gaseous SiH(NH2), name: amidohydridosilicon by G0W0@ωB97X-D3(BJ)//ωB97X-D3(BJ) (remark: not checked against measurements) → ionization energy of occupied level 6, counted from the highest, degenerate levels grouped 27.3 eV